DFT results

Formula  Symmetry  Case  Theory  Remark  Result
MgSSeZn  P3m1, No. 156  neutral vacancy on the Mg sublattice (next to 1 S and 3 Se), calculated in a cell of 48 atoms  DFT-PBE  doubtful: the moment doesn't fit the electron count, so bands are partly filled on this k-mesh  theoretical largest eigenvalue gap in the neighborhood of the Fermi level 1.385 eV; theoretical energy gap between occupied and unoccupied states 0.000 eV
MgTe3Zn2  Pmm2, No. 25  neutral vacancy on the Mg sublattice, calculated in a cell of 24 atoms  DFT-PBE  doubtful: the moment doesn't fit the electron count, so bands are partly filled on this k-mesh  total spin moment per cell 0.619 μB; highest spin magnetic moment among all atomic sites 0.080 μB